VB3 [R-3m] was studied in DFT-r2SCAN, where its modulus of elasticity in shear equals 235 GPa, its elastic modulus equals 550 GPa, its Poisson's ratio equals 0.17, its theoretical density equals 4.46 g/cm^3, its modulus of hydrostatic compression equals 276 GPa and its Ranganathan–Ostoja-Starzewski anisotropy index equals 0.06. La6CO2N3 [C2/m] was studied in DFT-r2SCAN, where its modulus of elasticity in shear equals 67.0 GPa, its elastic modulus equals 170 GPa, its Poisson's ratio equals 0.27, its theoretical density equals 6.87 g/cm^3, its modulus of hydrostatic compression equals 124 GPa and its Ranganathan–Ostoja-Starzewski anisotropy index equals 0.03.